Computed values

Pb2ZrTiO6 (space group P4mm), (110) surface, ending in Pb2O2 over ZrTiO4, from the bulk band edges by HSE06 => E_vac − E_VBM 5.46 eV
Cs2RbCo(CN)6 (space group P21/c), (001) surface, ending in half a plane of Cs2N2 over C, from the bulk band edges by r2SCAN => E_vac − E_VBM 6.53 eV
(0 1 1)-oriented strontium orthosilicate surface (space group Fddd, #70), top layer Sr, then O, from the bulk band edges by r2SCAN => E_vac − E_VBM 5.68 eV
(1 0 1)-oriented SrAgVO4 surface (space group P21/m, #11), top layer O, then 3 O, from the bulk band edges by r2SCAN => E_vac − E_VBM 6.20 eV
(0 0 1)-oriented potassium perbromate surface (space group Pnma, #62), top layer O, then O and K, from the bulk band edges by HSE06 => E_vac − E_VBM 9.22 eV
(1 1 0)-oriented MgZnSn2As4 surface (space group I-4, #82), top layer As, then MgSn, from the bulk band edges by HSE06 => E_vac − E_VBM 5.23 eV
(1 1 1)-oriented BaSr5Te6 surface (space group C2/m, #12), top layer Sr2Te2, then BaSrTe2, from the bulk band edges by HSE06 => E_vac − E_VBM 4.91 eV
(1 0 0)-oriented Ba5Bi3O surface (space group I4/mcm, #140), top layer 2 Ba, then Bi, from the bulk band edges by r2SCAN+rVV10 => E_vac − E_VBM 2.05 eV
MgAl2S4 (space group Pnma), (010) surface, ending in half a plane of AlS2 over MgAlS2, from the bulk band edges by r2SCAN => E_vac − E_VBM 7.32 eV
(3 1 0)-oriented zinc cyanamide surface (space group I-42d, #122), top layer Zn, then N, from the bulk band edges by HSE06 => E_vac − E_VBM 6.85 eV
(0 0 1)-oriented CaP4O11 surface (space group P21/c, #14), top layer half a layer of O, then half a layer of O and 2 O, from the bulk band edges by HSE06 => E_vac − E_VBM 9.79 eV
(1 0 1)-oriented Ba2CoO4 surface (space group Pnma, #62), top layer 2 O, then Ba, from the bulk band edges by r2SCAN+U => E_vac − E_VBM 4.73 eV
(11-20)-oriented Ba12Cl5F19 surface (space group P-62m, #189), top layer 2 F, then 2 Cl, from the bulk band edges by HSE06 => E_vac − E_VBM 8.05 eV
(2 0 -1)-oriented monoclinic silicon arsenide surface (space group C2/m, #12), top layer As, then 2 As, from the bulk band edges by HSE06 => E_vac − E_VBM 5.21 eV
(10-10)-oriented La6Ti3S14 surface (space group P3, #143), top layer S, then S, La, TiS and LaS, from the bulk band edges by r2SCAN => E_vac − E_VBM 4.35 eV
(0 0 1)-oriented MnFeSi2O6 surface (space group C2/c, #15), top layer O, then O and O, from the bulk band edges by r2SCAN+U => E_vac − E_VBM 5.67 eV